Computed values

DFT (r2SCAN) gives BaSr5ZrO8 [Immm] a bulk modulus B_0 of 90 GPa.
PET-MAD-S 1.6 (machine-learned potential) gives Ca2W2N5 [C2/m] a bulk modulus B_0 of 129 GPa.
DFT-PBEsol predicts that GdPd2SiGe [Cmcm] has a bulk modulus B_0 of 131 GPa.
SevenNet-l3i5 (machine-learned potential) gives BeZn3HgTe5 [P1] a bulk modulus B_0 of 44 GPa.
PET-MAD-S 1.6 (machine-learned potential) gives ZrNbTaAu2 [Cmcm] a bulk modulus B_0 of 141 GPa.
PET-MAD-S 1.6 (machine-learned potential) gives NaCdAs [F-43m] a bulk modulus B_0 of 44 GPa.
DFT-PBEsol gives half-Heusler ZrNiGe [F-43m] a bulk modulus B_0 of 152 GPa.
DFT-PBEsol predicts that Y2ScIrGa3Sn2 [Amm2] has a bulk modulus B_0 of 88 GPa.
DFT-PBEsol gives Y2ScAlO6 [P2_1/c] a bulk modulus B_0 of 192 GPa.
rVV10 gives Sn4PtS3Se7 [Cm] a bulk modulus B_0 of 37 GPa.
DFT-PBEsol predicts that MgPtNiAl [F-43m] has a bulk modulus B_0 of 151 GPa.
PET-OMat-S (machine-learned potential) predicts that Hf5MoSi4 [P4/m] has a bulk modulus B_0 of 157 GPa.
MACE-MPA-0 (machine-learned potential) gives Sc2TaNbGe2 [P-4m2] (remark: doubtful: the cell is unstable against strain in DFT) a bulk modulus B_0 of 117 GPa.
DFT (r2SCAN) gives Co3PdNi6 [P21/m] a bulk modulus B_0 of 216 GPa.
DFT-PBEsol predicts that Hf2VC3 [I4/mmm] has a bulk modulus B_0 of 259 GPa.
MACE-MPA-0 (machine-learned potential) predicts that CaB4 [Pnma] has a bulk modulus B_0 of 147 GPa.